Calculated properties

Calculations on Ag4Se4Ti [I-42m, no. 121] with DFT-LDA yield a volume of 23.1 Å³/atom.
Calculations on HfSnGeSiO8 [Cmmm] (2 + 2 superlattice) with DFT-LDA yield a computed band gap of 1.98 eV.
Calculations on Al2LaYO6 [R-3] (2 + 2 superlattice) with HSE06@PBE yield a computed band gap of 6.86 eV.
With DFT-LDA, we obtain for As2Mo2O [R-3m, no. 166] a volume of 19.1 Å³/atom.
With DFT (PBEsol), we obtain for SnPbSSe [P3m1] (1 + 1 superlattice) a formation energy of -0.43 eV/atom.
With LAK, we obtain for full-Heusler Cu2InMn a computed band gap of 0.00 eV.
Calculations on ordered CoCuAl0.5In0.5 [P3m1, no. 156] (1/1 superlattice) with SevenNet-0 (machine-learned potential) yield a formation energy of 0.15 eV/atom.
With PBE+D3(BJ), we obtain for a two-dimensional structure of InSbTe3 (remark: doubtful) an electron affinity of 4.51 eV.